Simulation summary

[r2SCAN+rVV10] polar orthorhombic (Pca21) HfO2 with Sc on 6.25% of the cation sites and Nb on 6.25% of the cation sites, stress-free, one quasi-random Hf28Sc2Nb2O64 cell, lowest unconstrained path found for polarization reversal in 32 formula units (remark: not checked against measurements): switching barrier = 54.5 meV per formula unit
[HSE06 on r2SCAN+rVV10 geometries] vacancy-compensated Er-doped Pca2₁ ZrO2, Er on 6.25% of cation sites and vacancies on 1.56% of O sites, unstressed, one Zr30Er2O63 SQS, uniform polarization inversion, polar → tetragonal → reversed polar (remark: not checked against measurements): switching barrier = 30.6 meV per formula unit
[r2SCAN+rVV10] cation-codoped polar orthorhombic ZrO2 containing La (12.5% of cation sites) and Ta (12.5% of cation sites), σ = 0, one Zr24La4Ta4O64 SQS supercell, coherent polarization reversal with polar/spacer layer exchange (remark: not checked against measurements; the polar phase is strongly distorted): switching barrier = 14.2 meV per formula unit, energy of the reversed state relative to the start, with the dopants left in place = -7.7 meV per formula unit, spontaneous polarization (half the charge switched along c) = 38.9 μC/cm²
[DFT (PBEsol)] vacancy-compensated Mg-doped Pca2₁ HfO2, Mg on 3.12% of cation sites and vacancies on 1.56% of O sites, (111) layer under equibiaxial strain of -2%, one Hf31MgO63 special quasi-random cell, domain-wall-free switching with interchange of spacer and polar sublayers (remark: not checked against measurements): switching barrier = 60.1 meV per formula unit, energy of the reversed state relative to the start, with the dopants left in place = 26.8 meV per formula unit, spontaneous polarization (half the charge switched along c) = 54.6 μC/cm²
[DFT (r2SCAN)] wurtzite GaN with Mg on 25% of the cation sites and Ta on 12.5% of the cation sites, stress-free, one quasi-random Ga30Mg12Ta6N48 cell, uniform polarization reversal through the layered hexagonal structure (remark: not checked against measurements): switching barrier = 222.2 meV per formula unit, energy of the reversed state relative to the start, with the dopants left in place = 1.7 meV per formula unit, spontaneous polarization (half the charge switched along c) = 125.1 μC/cm²
[DFT (r2SCAN)] vacancy-compensated Bi-doped Pca2₁ HfO2, Bi on 6.25% of cation sites and vacancies on 1.56% of O sites, unstressed, one Hf30Bi2O63 SQS, uniform polarization inversion, polar → tetragonal → reversed polar (remark: not checked against measurements; the tetragonal structure is distorted): switching barrier = 84.8 meV per formula unit, energy of the reversed state relative to the start, with the dopants left in place = 46.9 meV per formula unit, spontaneous polarization (half the charge switched along c) = 46.3 μC/cm²
[DFT (r2SCAN)] wurtzite AlN with Zn on 12.5% of the cation sites and Si on 12.5% of the cation sites, stress-free, one quasi-random Al36Zn6Si6N48 cell, lowest unconstrained path found for polarization reversal in 48 formula units (remark: not checked against measurements): switching barrier = 80.4 meV per formula unit
[DFT (LDA)] cation-codoped polar orthorhombic ZrO2 containing Y (3.12% of cation sites) and Ta (3.12% of cation sites), stress-free, single Zr30YTaO64 special quasirandom structure, collective polarization reversal through the Pbcm intermediate with oxygen crossing the cation planes (remark: not checked against measurements): switching barrier = 131.4 meV per formula unit, energy of the reversed state relative to the start, with the dopants left in place = 0.0 meV per formula unit, spontaneous polarization (half the charge switched along c) = 66.3 μC/cm²
[DFT (r2SCAN)] vacancy-compensated Sr-doped Pca2₁ ZrO2, Sr on 3.12% of cation sites and vacancies on 1.56% of O sites, unstressed, one Zr31SrO63 SQS, uniform polarization inversion, polar → tetragonal → reversed polar (remark: not checked against measurements): switching barrier = 36.4 meV per formula unit, energy of the reversed state relative to the start, with the dopants left in place = 23.6 meV per formula unit, spontaneous polarization (half the charge switched along c) = 46.2 μC/cm²
[HSE06 on r2SCAN+rVV10 geometries] Y-substituted wurtzite Al0.67Sc0.33N (8.33% cation-site substitution), (0001) film, +1% biaxial strain, one Al28Sc16Y4N48 SQS, lowest-barrier unconstrained switching path found, 48 f.u. (remark: not checked against measurements): switching barrier = 51.7 meV per formula unit
[HSE06 on r2SCAN+rVV10 geometries] Sc-substituted wurtzite GaN (16.7% cation-site substitution), (0001) film, -3% biaxial strain, one Ga40Sc8N48 SQS, lowest-barrier unconstrained switching path found, 48 f.u. (remark: not checked against measurements): switching barrier = 106.0 meV per formula unit
[DFT (r2SCAN)] wurtzite ZnO with Mg on 66.7% of the cation sites, stress-free, one quasi-random Mg32Zn16O48 cell, lowest unconstrained path found for polarization reversal in 48 formula units (remark: not checked against measurements; the path passes a structure below both polar states; its saddle is one of uniform reversal): switching barrier = 22.2 meV per formula unit
[DFT (r2SCAN)] HfO2 (Pca2₁) doped with Sn at 3.12% of the cation sublattice, stress-free, single Hf31SnO64 special quasirandom structure, collective polarization reversal through the Pbcm intermediate with oxygen crossing the cation planes (remark: not checked against measurements): switching barrier = 181.4 meV per formula unit, energy of the reversed state relative to the start, with the dopants left in place = 0.1 meV per formula unit, spontaneous polarization (half the charge switched along c) = 70.2 μC/cm²
[DFT (r2SCAN)] orthorhombic Pca2_1 ZrO2 doped with Ge on 3.12% of the cation sites, with uncompensated vacancies on 3.12% of the O sites, unstressed, one Zr31GeO62 SQS, uniform polarization inversion, polar → tetragonal → reversed polar (remark: not checked against measurements): switching barrier = 32.2 meV per formula unit, energy of the reversed state relative to the start, with the dopants left in place = 25.7 meV per formula unit, spontaneous polarization (half the charge switched along c) = 45.1 μC/cm²
[r2SCAN+rVV10] polar orthorhombic (Pca21) ZrO2 with In on 3.12% of the cation sites and Nb on 3.12% of the cation sites, stress-free, one quasi-random Zr30InNbO64 cell, lowest unconstrained path found for polarization reversal in 32 formula units (remark: not checked against measurements): switching barrier = 36.8 meV per formula unit
[DFT (r2SCAN)] vacancy-compensated Ca-doped Pca2₁ Hf0.5Zr0.5O2, Ca on 3.12% of cation sites and vacancies on 1.56% of O sites, (001) thin film, in-plane biaxial strain 0%, one Zr16Hf15CaO63 quasirandom supercell, homogeneous ferroelectric switching along the Pbcm path in which O²⁻ penetrates the cation planes (remark: not checked against measurements): switching barrier = 164.2 meV per formula unit, energy of the reversed state relative to the start, with the dopants left in place = 0.8 meV per formula unit, spontaneous polarization (half the charge switched along c) = 67.1 μC/cm²